Within PET-OMat-S (machine-learned potential), a neutral Ti antisite on the Te site (site 2 of 7) in trigonal Se1 Te7 Ti1 Zr3 (space group P3m1, No. 156) (36-atom cell, from the pure elements) (remark: doubtful: it includes the strain energy of another functional's geometry) is found to have a defect formation energy of 2.98 eV.
A (110)-oriented surface of monoclinic Ir1 Mg2 Zn2 (space group C2/c, No. 15) (8.5 Å film) was studied in HSE, where its calculated electronic band gap equals 0.00 eV.
Within HSE, monoclinic Sc1 Te3 Y1 (space group P21/m, No. 11) is found to have an a of 7.297 Å, a unit-cell edge length b of 4.248 Å, a unit-cell parameter c of 10.92 Å, a density of 5.181 g/cm³, a ⟨dNN⟩ of 2.934 Å and a conventional unit-cell parameter β of 101.8 degrees.
A neutral Ga vacancy in tetragonal Al1 Ga2 (space group P4/mmm, No. 123) (54-atom cell, Ga-rich) was studied in r²SCAN+SOC (remark: doubtful: it includes the strain energy of another functional's geometry), where its defect formation energy equals 0.42 eV.
Within rev-vdW-DF2, monoclinic Ge1 S2 Sn1 Te2 (space group C2/m, No. 12) is found to have an average DOS within approximately ±0.4 eV of the Fermi level of 0.432 states/eV per atom.
A neutral Mo antisite on the Nb site in tetragonal Mo5 Nb2 Ta1 (space group I4/mmm, No. 139) (32-atom cell) was studied in r²SCAN+D3(BJ)-ATM, where its average DOS within approximately ±0.4 eV of the Fermi level equals 0.523 states/eV per atom.
A (100)-oriented surface of tetragonal N1 V8 (space group P42/mnm, No. 136) (17.2 Å film) was studied in DFT-LDA, where its E_vac − EF equals 5.00 eV.
Within rev-vdW-DF2, Co at the Si position (site 2 of 7) in triclinic C2 Ge7 Si7 (space group P1, No. 1) (1 in 14) (remark: doubtful: it includes the strain energy of another functional's geometry) is found to have an energy of substitution of 0.57 eV.